vdW-DF3-opt2 run on CsKZnSn (Amm2), Ba substituting for K, 1 in 8 finished: calculated gap between filled and empty levels = 0.000 eV
SG4 run on Ga8As3Sb5 (Amm2), neutral Ga vacancy (site 2 of 6), 32-atom cell finished: calculated gap between filled and empty levels = 0.000 eV
rev-vdW-DF2 run on ordered Hf0.75Ti0.25S0.25Se1.75 (P3m1) finished: calculated gap between filled and empty levels = 0.000 eV
HSE06 run on TaNb5As2P4 (P1), Ti substituting for Ta, 1 in 4 finished: calculated gap between filled and empty levels = 0.000 eV
HSE06 run on Ge8S3Se4Te (Cm), neutral S vacancy (site 1 of 3), 48-atom cell finished: calculated gap between filled and empty levels = 0.000 eV
AM05 run on Sn5Ge3Si6 (P1), neutral Sn_Si (next to 2 Ge, 1 Si and 1 Sn), simulation box of 28 atoms finished: calculated gap between filled and empty levels = 0.096 eV
r²SCAN-L run on Ga2AlNP2 (Cm), neutral Al_P (site 2 of 4), simulation box of 36 atoms finished: calculated gap between filled and empty levels = 0.000 eV
HSE06 run on In2GaP2As (Pm), neutral V_In (site 1 of 4), simulation box of 24 atoms (remark: doubtful: the moment doesn't fit the electron count, so bands are partly filled on this k-mesh) finished: calculated gap between filled and empty levels = 0.000 eV, net spin moment of the cell = 1.75 μB, largest spin moment on one atom = 0.335 μB
HSE06 run on ordered In0.25Al0.75As (P-4m2), neutral In_As (site 2 of 5), simulation box of 32 atoms finished: calculated gap between filled and empty levels = 0.000 eV
HSE06 run on AsTe2 (C2/m), Cl_Te (3-fold site), 1 of 24 replaced (remark: doubtful: the cells may differ in a second way, such as a distortion that only some of them made, so their differences needn't come from the stated change) finished: calculated gap between filled and empty levels = 0.000 eV
HSE06 run on ordered Mg0.5Cd0.5In2O4 (R3m), neutral V_In (4-fold site), simulation box of 28 atoms finished: calculated gap between filled and empty levels = 0.000 eV, net spin moment of the cell = 3 μB, largest spin moment on one atom = 0.612 μB
r²SCAN+rVV10 run on Sr2CoReO6 (P2_1/c), neutral V_Re, simulation box of 40 atoms (remark: not the ground state) finished: calculated gap between filled and empty levels = 0.071 eV
optB86b-vdW run on HfTiNiSi2 (I-4m2), Nb substituting for Hf, 1 in 5 finished: calculated gap between filled and empty levels = 0.000 eV
rev-vdW-DF2 run on Sr3Mg2Cu2As4 (P-3m1), In_Mg, 12.5% In substitution finished: calculated gap between filled and empty levels = 0.000 eV
HSE06 run on kesterite Cu2ZnGeTe4, Ca_Zn, 1 of 4 replaced finished: calculated gap between filled and empty levels = 0.797 eV
GW (G₀W₀@r²SCAN) run on Cu2ZnSiSSe3 (P1), neutral V_Se (site 1 of 2), simulation box of 40 atoms finished: calculated gap between filled and empty levels = 0.890 eV
HSE06+D3(BJ) run on ordered MoS0.5Se0.75Te0.75 (P1), Cl_Te (site 3 of 3), 1 of 6 replaced (remark: doubtful: a missing or small moment may come from starting with too little spin, or none) finished: calculated gap between filled and empty levels = 0.000 eV
rMS-RPBEl run on In3PAs2 (P6_3mc), neutral V_P, simulation box of 36 atoms finished: calculated gap between filled and empty levels = 0.000 eV
PBEsol run on Zn2SnSe4 (P-42m), neutral V_Zn, simulation box of 28 atoms finished: calculated gap between filled and empty levels = 0.142 eV, calculated widest gap near the Fermi level = 0.223 eV
SCAN run on In3AlP2Sb2 (P1), Ga substituting for Al (next to 3 P and 1 Sb), 1 in 4 finished: calculated gap between filled and empty levels = 0.049 eV
LDA run on Cd2HgS3 (P63mc), In substituting for Cd (site 2 of 2), 1 in 12 finished: calculated gap between filled and empty levels = 0.000 eV
HSE06 run on Ba3Ru4Ga4 (I-43m), Sr_Ba, 8.33% Sr substitution finished: calculated gap between filled and empty levels = 0.000 eV
HISS run on sodalite-type C4A3, Rh_Al, 1 of 12 replaced finished: calculated gap between filled and empty levels = 3.629 eV, net spin moment of the cell = 2 μB, largest spin moment on one atom = 1.276 μB
HSE06 run on Ba3SnO (Imma), S_O, 1 of 6 replaced finished: calculated gap between filled and empty levels = 0.094 eV